compound & space group & case & theory & remark & result & measured \\
\hline
MoGeSi & P4/mmm & +1.5% biaxial strain in the (001) plane & MS2 & - & density of states within about 0.2 eV of the Fermi level 0.096 states/eV per atom & - \\
IrO2 & P4_2/mnm & -2% [001] uniaxial strain & WC & - & density of states within about 0.2 eV of the Fermi level 0.480 states/eV per atom & - \\
In2AgAu2 & P3m1 & at a pressure of 2 GPa & PBE+D3(BJ) & doubtful & density of states within about 0.2 eV of the Fermi level 0.340 states/eV per atom & - \\
CuBr2 & - & free-standing 2D crystal & DFT-PBE & doubtful & density of states within about 0.2 eV of the Fermi level 0.567 states/eV per atom & - \\
NbN & P6_3mc & - & r2SCAN+rVV10 & - & density of states within about 0.2 eV of the Fermi level 0.252 states/eV per atom; mean Fermi velocity 3.639 10⁵ m/s & - \\
Zn4CuRu & P6/mmm & same cell size and shape as NiCuZn4 & DFT-PBE & - & density of states within about 0.2 eV of the Fermi level 0.422 states/eV per atom & - \\
In2PtLu & P4/mmm & - & vdW-DF-cx & - & density of states within about 0.2 eV of the Fermi level 0.537 states/eV per atom; mean Fermi velocity 6.957 10⁵ m/s & - \\
ZnFe2LiAs2 & P4mm & uniaxially strained by +2% along [001], zero transverse strain & DFT-PBEsol & - & density of states within about 0.2 eV of the Fermi level 0.621 states/eV per atom; energy relative to the unstrained cell 3.397 meV/atom; uniaxial stress, positive in tension 3.636 GPa & - \\
MnNi & P-6m2 & - & rev-vdW-DF2 & not the ground state; doubtful & density of states within about 0.2 eV of the Fermi level 1.555 states/eV per atom; mean Fermi velocity 2.646 10⁵ m/s & - \\
NiIrGeSi & Pmn2_1 & - & revTPSS & - & density of states within about 0.2 eV of the Fermi level 0.171 states/eV per atom & - \\
Pb2Sn2CGe3 & R3m & - & DFT-PBEsol & - & density of states within about 0.2 eV of the Fermi level 0.190 states/eV per atom & - \\
MoTiS4 & Pm & same cell size and shape as WMoS4 & PBE+D3(BJ) & - & density of states within about 0.2 eV of the Fermi level 0.555 states/eV per atom & - \\
TaWSe4 & P-6m2 & +1.5% uniaxial strain along [11-20], other dimensions held & PBE+D3(BJ) & - & density of states within about 0.2 eV of the Fermi level 0.419 states/eV per atom; energy relative to the unstrained cell 2.266 meV/atom; uniaxial stress, positive in tension 2.551 GPa & - \\
KNaPbN2 & P-4m2 & -0.75% uniaxial strain along [110] & rev-vdW-DF2 & doubtful & density of states within about 0.2 eV of the Fermi level 0.151 states/eV per atom & - \\
FeCo & R-3m & - & DFT-PBE & - & density of states within about 0.2 eV of the Fermi level 1.090 states/eV per atom; mean Fermi velocity 2.895 10⁵ m/s; spin polarisation near the Fermi level -64.21 %; largest spin moment on one atom 2.488 μB & FeCo (Pm-3m): ordered moment 2.9 μB (for Fe, ordered alloy, neutron diffraction and magnetometer) \\
PdPtNb6 & P4/mmm & same cell size and shape as W6PtPd & DFT-PBE & - & density of states within about 0.2 eV of the Fermi level 1.172 states/eV per atom & - \\
MoReTe4 & Cm & +2.25% shear strain between [010] and [100] & PBE+D3(BJ) & - & density of states within about 0.2 eV of the Fermi level 0.446 states/eV per atom; energy relative to the unstrained cell 0.836 meV/atom; shear stress 0.490 GPa & - \\
tetragonal LaC2 & - & -0.8% [001] uniaxial strain & DFT-PBEsol & - & density of states within about 0.2 eV of the Fermi level 0.327 states/eV per atom; mean Fermi velocity 7.539 10⁵ m/s; energy relative to the unstrained cell 1.429 meV/atom; uniaxial stress, positive in tension -3.116 GPa & - \\
NiPtSi2 & Pmn2_1 & +0.75% [010] uniaxial strain & DFT-PBE & - & density of states within about 0.2 eV of the Fermi level 0.271 states/eV per atom & - \\
Cu4KSe3 & P4/mmm & +1.2% [100] uniaxial strain & DFT-r2SCAN & - & density of states within about 0.2 eV of the Fermi level 0.421 states/eV per atom; energy relative to the unstrained cell 0.400 meV/atom; uniaxial stress, positive in tension 0.637 GPa & - \\
PbTaSe2 & P-6m2 & -3% [11-20] uniaxial strain & DFT-r2SCAN & - & density of states within about 0.2 eV of the Fermi level 0.346 states/eV per atom; mean Fermi velocity 5.344 10⁵ m/s & - \\
cubic NbCaO3 & - & - & DFT (LDA) & doubtful & density of states within about 0.2 eV of the Fermi level 0.235 states/eV per atom & - \\
SnHfSe2Te2 & P3m1 & - & rVV10 & - & density of states within about 0.2 eV of the Fermi level 0.285 states/eV per atom & - \\
SnPtLu & P-62m & (0001) plane strained biaxially by +3%, remaining dimensions unchanged & DFT-r2SCAN & - & density of states within about 0.2 eV of the Fermi level 0.354 states/eV per atom; energy relative to the unstrained cell 30.16 meV/atom; mean in-plane stress, positive in tension 7.375 GPa & - \\